Computed values

| compound | symmetry | theory | result |
|---|---|---|---|
| MgAu4Zn2Al | R-3m | DFT (r2SCAN) | density of states at the Fermi energy including spin-orbit interaction 0.24 per eV per atom |
| Ag2BiGeTe4 | I-42m | r²SCAN+rVV10 | density of states at the Fermi energy including spin-orbit interaction 0.29 per eV per atom |
| ZnAuNiLa2 | P21/m, no. 11 | DFT (r2SCAN) | density of states at the Fermi energy including spin-orbit interaction 0.84 per eV per atom |
| ordered W0.25Mo0.75 | Cmcm, no. 63 | DFT (r2SCAN) | density of states at the Fermi energy including spin-orbit interaction 0.49 per eV per atom |
| Ta3AlN | Cmcm | DFT (r2SCAN) | density of states at the Fermi energy including spin-orbit interaction 0.42 per eV per atom; E_coh with spin-orbit coupling 6.88 eV/atom |
| Sn4PdNi3Sr2 | P-4m2, no. 115 | DFT (r2SCAN) | density of states at the Fermi energy including spin-orbit interaction 0.55 per eV per atom |
| CuCoHf | Cmcm, no. 63 | DFT (r2SCAN) | density of states at the Fermi energy including spin-orbit interaction 0.71 per eV per atom; E_coh with spin-orbit coupling 5.04 eV/atom |
| HfY2P3 | I4/mmm, no. 139 | DFT (r2SCAN) | density of states at the Fermi energy including spin-orbit interaction 0.24 per eV per atom; E_coh with spin-orbit coupling 5.73 eV/atom |
| PaLiRbTe4 | P21/m, no. 11 | r²SCAN+rVV10 | density of states at the Fermi energy including spin-orbit interaction 0.24 per eV per atom |
| Pt9NiTa2 | P4/mmm, no. 123 | DFT (r2SCAN) | density of states at the Fermi energy including spin-orbit interaction 0.45 per eV per atom; E_coh with spin-orbit coupling 6.03 eV/atom |
| Au5Pd6V | Immm, no. 71 | DFT (r2SCAN) | density of states at the Fermi energy including spin-orbit interaction 0.43 per eV per atom |
| Ca2Na3TeO6 | C2/m, no. 12 | DFT (r2SCAN) | density of states at the Fermi energy including spin-orbit interaction 0.14 per eV per atom |
| ordered Y2AsTe0.5Se0.5 | P2/m, no. 10 | r²SCAN+rVV10 | density of states at the Fermi energy including spin-orbit interaction 0.37 per eV per atom |
| BaNi4Sb2 | R-3m | DFT (r2SCAN) | density of states at the Fermi energy including spin-orbit interaction 0.51 per eV per atom |
| PbPdNa | Fmmm, no. 69 | DFT (r2SCAN) | density of states at the Fermi energy including spin-orbit interaction 0.38 per eV per atom |
| Pt5YSb | P4/mmm, no. 123 | DFT (r2SCAN) | density of states at the Fermi energy including spin-orbit interaction 0.14 per eV per atom |